[r2SCAN+U+rVV10 shifted to the HSE06 gap] MnAl2I8 [C2/m]: refractive index at 589 nm (along b) = 2.06, refractive index at 589 nm (at 18° from a) = 2.12, refractive index at 589 nm (at 16° from c) = 2.14
[r2SCAN+rVV10] Rb2PaPuSe4 [P2/m]: magnetisation = 0.32 T, spin polarisation at Fermi level = 100 %
[DFT (r2SCAN)] TiMnPtGa [F-43m]: states at Fermi level with spin-orbit coupling = 0.71 per eV per atom
[DFT (r2SCAN)] NiPt4Cu4 [I4/mmm]: states at Fermi level with spin-orbit coupling = 0.67 per eV per atom, cohesive energy with spin-orbit coupling = 4.62 eV/atom
[DFT (r2SCAN)] Li2SrSiO4 [I-42m]: energy of formation = -2.89 eV/atom
[r2SCAN+rVV10] BaAg2Sb2 [P4/nmm]: interband ε2 (0.5 eV) = 28, interband ε2 (0.75 eV) = 17, interband ε2 (1 eV) = 8.3, interband ε2 (1.25 eV) = 4.9, interband ε2 (1.5 eV) = 3.6, interband ε2 (2 eV) = 10
[DFT (r2SCAN)] SrMn3Al9 [C2/m]: states at the Fermi level per eV per atom of its element (Sr 4d) = 0.34, states at the Fermi level per eV per atom of its element (Mn 3d) = 0.65, states at the Fermi level per eV per atom of its element (Al 3p) = 0.20
[hybrid DFT (HSE06)] RbNa3Ag2Sb2 [Pm]: computed least direct gap = 1.32 eV, computed band gap with spin-orbit coupling = 0.93 eV, computed least direct gap with spin-orbit coupling = 1.17 eV
[r2SCAN with spin–orbit coupling] NaTlBe2F6 [C2/c]: valence spin splitting = 0.00 meV, valence spin splitting coefficient α = 0.00 eV Å, conduction spin splitting = 0.00 meV, conduction spin splitting coefficient α = 0.00 eV Å
[DFT (r2SCAN)] YGaSn2 [P4/mmm]: permittivity at 633 nm (ε1) = -19, permittivity at 633 nm (ε2) = 27
[DFT (r2SCAN)] Na4CeSc3Se8 [R-3m]: net moment = 0.06 μB/atom
[DFT (r2SCAN)] Li5BSe4 [Pmmn]: volume = 19.0 Å³/atom